Calculated properties

r²SCAN+rVV10 predicts that WPt₂S₄Se₂ [P3m1] has a ΔHf of -0.45 eV/atom.

GGA-PBEsol predicts that Hf₂RuPdP₂ [I4̄2d] has a ΔHf of -0.82 eV/atom.

r2SCAN meta-GGA gives V₃Mn₄Ga [Pmmm] (remark: doubtful) a ΔHf of -0.28 eV/atom.

PET-OMat-S (machine-learned potential) predicts that MoNi₃ [Pmmm] has a ΔHf of -0.02 eV/atom.

MS-PBEl gives Ru₃ZnSi₂ [P4/mmm] (remark: doubtful: it includes the strain energy of another functional's geometry) a ΔHf of -0.48 eV/atom.

GGA-PBEsol predicts that SnSiC₄N₈ [P4̄3m] (remark: doubtful: two programs disagree under PBEsol) has a ΔHf of 0.03 eV/atom.

GGA-PBEsol gives Mn₃Co₅Pd₂ [P3m1] a ΔHf of 0.12 eV/atom.

PET-OMat-S (machine-learned potential) predicts that Pu₃Sn [P4mm] (remark: doubtful) has a ΔHf of -0.35 eV/atom.

rSCAN gives LuTaSe₄ [P2/c] (remark: doubtful: it includes the strain energy of another functional's geometry) a ΔHf of -1.23 eV/atom.

GGA-PBEsol gives CuTa₄W₅ [P4/mmm] a ΔHf of 0.04 eV/atom.

r2SCAN meta-GGA predicts that In6P3NSb2 [P3m1] has a ΔHf of -0.11 eV/atom.

PET-OMAD-S (machine-learned potential) gives Ti₄PtGa [I422] a ΔHf of -0.44 eV/atom.

PET-MAD-S 1.6 (machine-learned potential) predicts that Au₃AgBi₂In₂ [Fmmm] (remark: doubtful: it relaxed to a cell whose proportions differ from the given one's by over 8%) has a ΔHf of 0.04 eV/atom.

rev-vdW-DF2 predicts that WAl5 [R32] (remark: doubtful: it includes the strain energy of another functional's geometry) has a ΔHf of -0.12 eV/atom.

DFT-LDA gives InGa₄AlSb₆ [Pmm2] (remark: doubtful: it includes the strain energy of another functional's geometry) a ΔHf of -0.12 eV/atom.

PET-OMAD-S (machine-learned potential) gives CuGaClBr3 [P1] a ΔHf of -0.80 eV/atom.

MACE-MPA-0 (machine-learned potential) gives Mo₃Ge [P6₃/mmc] a ΔHf of 0.07 eV/atom. In the lab, Mo3Ge (Pm-3n) shows a formation enthalpy of -21 kJ/mol.

RPA@r²SCAN predicts that Ti₂NiAl₃ [Cmmm] has a ΔHf of -0.44 eV/atom.

SevenNet-0 (machine-learned potential) predicts that Ba₃In₂O₆ [I4/mmm] has a ΔHf of -2.19 eV/atom.

r2SCAN meta-GGA predicts that Mg₂HgZnSe₄ [R3m] has a ΔHf of -0.99 eV/atom.

r2SCAN meta-GGA predicts that TaCr₂B₄ [Immm] has a ΔHf of -0.48 eV/atom.

WC gives LuScC3N6 [R3] (remark: doubtful: it includes the strain energy of another functional's geometry) a ΔHf of -0.75 eV/atom.

r2SCAN meta-GGA predicts that SnCo₂SeS₂ [C2/m] has a ΔHf of -0.34 eV/atom.

r2SCAN meta-GGA predicts that InMnOSe [P4/nmm] has a ΔHf of -0.90 eV/atom.

r²SCAN+rVV10 predicts that Sb₂B₂N₃P [R3m] has a ΔHf of 0.06 eV/atom.

MACE-MPA-0 (machine-learned potential) gives Eu4Sn3S2Te5 [Cm] a ΔHf of -1.16 eV/atom.

SCAN predicts that BaSrAu₂S₂Br₂ [P4mm] (remark: doubtful: it includes the strain energy of another functional's geometry) has a ΔHf of -1.34 eV/atom.

GGA-PBEsol gives WCo4Al3 [I4/mmm] a ΔHf of -0.43 eV/atom.

DFT-LDA predicts that WNbRe₂Te₈ [Imm2] (remark: doubtful: it includes the strain energy of another functional's geometry) has a ΔHf of 0.05 eV/atom.

DFT-LDA gives PbHgSe₂ [P3m1] (remark: doubtful: it includes the strain energy of another functional's geometry) a ΔHf of -0.28 eV/atom.

rev-vdW-DF2 gives ilmenite-type magnesium metagermanate a ΔHf of -2.35 eV/atom. As measured, MgGeO3 (phase not stated) has a formation enthalpy of -1208.3 kJ/mol (298 K).

PET-OMAD-S (machine-learned potential) gives SrMoWS₆ [C2/c] a ΔHf of -0.86 eV/atom.